First-principles data

Compound & System & Functional & Remark & hop length d over the migration barrier [Å] & Largest net atomic displacement in the glass network on barrier crossing [Å] & Single-hop migration barrier from the shallower site (coarser settings) [eV] & Single-hop migration barrier from the deeper site (coarser settings) [eV] \\
\hline
vitreous Nb$_2$O$_5$ & one Ar atom, at one supercell's bottleneck, ringed by 7 Nb and 7 O atoms and centred 1.84 Å from the nearest atom of the empty host, with a closest Ar–O contact of 2.46 Å & r2SCAN+rVV10 & a learned potential made the glass; bonds of the glass change & 3.4 & 0.6 & 0.10 & 2.18 \\
Si$_{28}$B$_{24}$N$_{54}$C$_8$H$_{10}$ model of amorphous SiBCN with 8 at.% hydrogen & one H2 molecule, diffusion bottleneck of a single cell, in an Si4B3N7 ring, centered 1.89 Å from the closest atom of the guest-free glass, closest contact d(H–N) = 1.93 Å & r2SCAN+rVV10 & the glass is a bond-switching model; for the intact gas, which may also react with the glass & 6.3 & 0.2 & 1.08 & 1.12 \\
carbon-doped oxide (SiCOH) with two CH3 for every three Si (amorphous Si$_{27}$C$_{18}$O$_{45}$H$_{54}$ model) & one NH3 molecule, single-cell bottleneck, center-to-nearest-atom distance 1.89 Å in the pristine glass, closest gas–glass approach 1.87 Å between H and H & r2SCAN+rVV10 & the glass is a bond-switching model; a lower path may be missing & 5.9 & 1.9 & 0.53 & 0.66 \\
amorphous fluorinated silicon oxide (SiOF) with 7 at.% fluorine (simulation cell Si$_{36}$F$_8$O$_{68}$) & one NO molecule, at one supercell's bottleneck, ringed by 8 Si and 8 O atoms and centred 2.41 Å from the nearest atom of the empty host, with a closest N–O contact of 2.66 Å & r2SCAN+rVV10 & the glass is a bond-switching model; the search can miss sites where the gas takes an electron or reacts & 4.0 & 0.3 & 0.10 & 0.42 \\
glassy phosphosilicate network of composition Si$_{32}$P$_4$O$_{74}$ with 0.125 P atoms per Si & one H2O molecule, diffusion bottleneck of a single cell, in an Si8P1O9 ring, centered 2.15 Å from the closest atom of the guest-free glass, closest contact d(H–O) = 1.78 Å & r2SCAN+rVV10 & the glass is a bond-switching model & 5.2 & 0.2 & 0.52 & 0.69 \\
a-SiC:H with 42 at.% H (modeled as Si$_{40}$C$_{44}$H$_{60}$) & one N2 molecule, in one cell's bottleneck window, ringed by 9 silicon and 9 carbon atoms, centered 1.51 Å from the nearest atom of the unperturbed matrix, closest approach 1.86 Å between nitrogen and hydrogen & r2SCAN+rVV10 & the glass is a bond-switching model; the top is approximate, as no saddle converged & 6.0 & 2.3 & 1.31 & 2.29 \\
borophosphosilicate glass with three B and two P to 14 Si (modelled as Si28B6P4O75) & one CO2 molecule, at one cell's bottleneck, in a ring of 6 Si, 2 B and 8 O atoms, centred 2.46 Å from the nearest atom of the undisturbed glass, closest contact O to O 2.51 Å & r2SCAN+rVV10 & the glass is a bond-switching model & 2.0 & 0.6 & 0.02 & 0.67 \\
organosilicate glass (SiCOH) with CH3/Si = 1/3 (Si$_{30}$C$_{10}$O$_{55}$H$_{30}$ model) & one Ne atom, in one cell's bottleneck window, ringed by 11 silicon and 11 oxygen atoms, centered 1.74 Å from the nearest atom of the unperturbed matrix, closest approach 2.16 Å between neon and hydrogen & r2SCAN+rVV10 & the glass is a bond-switching model & 4.8 & 0.2 & 0.38 & 0.39 \\
organosilicate glass (SiCOH) with CH2 as a quarter of its bridges (modelled as Si32C16O48H32) & one Kr atom, at one cell's bottleneck, in a ring of 12 Si, 3 C and 9 O atoms, centred 1.58 Å from the nearest atom of the undisturbed glass, closest contact Kr to H 2.45 Å & r2SCAN+rVV10 & the glass is a bond-switching model & 8.5 & 0.9 & 0.61 & 0.79 \\
amorphous SiO2 of low density & one HF molecule, at one cell's bottleneck, in a ring of 11 Si and 11 O atoms, centred 2.77 Å from the nearest atom of the undisturbed glass, closest contact H to O 1.93 Å & r2SCAN+rVV10 & the glass is a bond-switching model; one of the path's saddles is unconfirmed, so the barrier may be too low; a lower path may be missing & 2.5 & 0.3 & 0.09 & 0.11 \\
amorphous Al2SiO5 & one He atom, at one cell's bottleneck, in a ring of 3 Al, 2 Si and 5 O atoms, centred 1.78 Å from the nearest atom of the undisturbed glass, closest contact He to O 2.06 Å & r2SCAN+rVV10 & a learned potential made the glass & 4.8 & 0.1 & 0.71 & 0.99 \\
amorphous silicon oxycarbide with 9% C and no H (modelled as Si42C10O64) & one CH4 molecule, at one cell's bottleneck, in a ring of 7 Si and 7 O atoms, centred 2.31 Å from the nearest atom of the undisturbed glass, closest contact H to O 2.12 Å & r2SCAN+rVV10 & the glass is a bond-switching model & 7.7 & 0.2 & 1.28 & 1.71 \\